At the r²SCAN level, Li2PdAl in #216 shows a spin polarisation of the current, negative for the minority spin of 0.00 %, a lowest plasma frequency of any direction of 7.64 eV, a highest plasma frequency of any direction of 7.64 eV, a resistivity times mean free path of 8.2 10⁻¹⁶ Ω m², a resistivity times mean free path, along the best axis of 8.2 10⁻¹⁶ Ω m² and a resistivity times mean free path, along the worst axis of 8.2 10⁻¹⁶ Ω m².